With transition-state theory on r2SCAN+rVV10, we obtain for tricarbonyl(1,3-cyclohexadiene)ruthenium adsorbed on clean W(110) (simulation cell cross-section 1.13 nm²) an activation energy for molecular desorption from the Arrhenius equation at 250 °C of 5.79 eV, a log10 of the frequency factor for molecular desorption in s⁻¹ at 250 °C of 21.6, a log10[k_des,mol (s⁻¹)] at 150 °C of -47.3, a log10[k_des,mol (s⁻¹)] at 250 °C of -34.1, a log10[k_des,mol (s⁻¹)] at 350 °C of -25.2 and a log10[k_des,mol (s⁻¹)] at 450 °C of -18.8.